According to r2SCAN+rVV10 (on a learned potential's structures, which DFT didn't relax again where its forces were small, with any size correction from that potential's own relaxations), orthorhombic BaMgS₂ in #62 (ion: Mg, by: vacancy, directions: 1) has a migration energy for vacancy-mediated Mg diffusion along the most favorable pathway of 1.67 eV.